At the r2SCAN meta-GGA level, Cd substituting for Zn in Mg5Zn (Pmmm) (1 in 12) shows a substitution energy of 0.03 eV.

According to DFT (PBEsol), Mo substituting for V in V6WSi (Pm-3) (1 in 24) has a substitution energy of 0.03 eV.